Calculations on Sr4AgIn3 (space group P4/mmm) with r2SCAN yield a bare plasma frequency ωpl of 4.67 eV, a √⟨v_F²⟩ of 7.04 ×10⁵ m/s, a resistivity–mean free path product (ρλ) of 17.3 ×10⁻¹⁶ Ω m², a ħω_p,min of 3.91 eV, a maximum plasma frequency of 5.00 eV and a ρλ product along the best axis of 15.5 ×10⁻¹⁶ Ω m².

Calculations on Ti2WAl (space group P4/mmm) with r2SCAN yield a bare plasma frequency ωpl of 4.09 eV, a √⟨v_F²⟩ of 4.37 ×10⁵ m/s, a resistivity–mean free path product (ρλ) of 13.4 ×10⁻¹⁶ Ω m², a ħω_p,min of 3.36 eV, a maximum plasma frequency of 4.41 eV and a ρλ product along the best axis of 11.9 ×10⁻¹⁶ Ω m².

Calculations on Hf2V3W (space group R-3m) with r2SCAN yield a bare plasma frequency ωpl of 3.50 eV, a √⟨v_F²⟩ of 2.31 ×10⁵ m/s, a resistivity–mean free path product (ρλ) of 9.84 ×10⁻¹⁶ Ω m², a ħω_p,min of 3.39 eV, a maximum plasma frequency of 3.72 eV and a ρλ product along the best axis of 8.41 ×10⁻¹⁶ Ω m².

With r2SCAN, we obtain for Y4Au5Zn3 (space group Pm) a bare plasma frequency ωpl of 3.62 eV, a √⟨v_F²⟩ of 4.31 ×10⁵ m/s, a resistivity–mean free path product (ρλ) of 17.5 ×10⁻¹⁶ Ω m², a ħω_p,min of 3.01 eV, a maximum plasma frequency of 3.96 eV and a ρλ product along the best axis of 14.7 ×10⁻¹⁶ Ω m².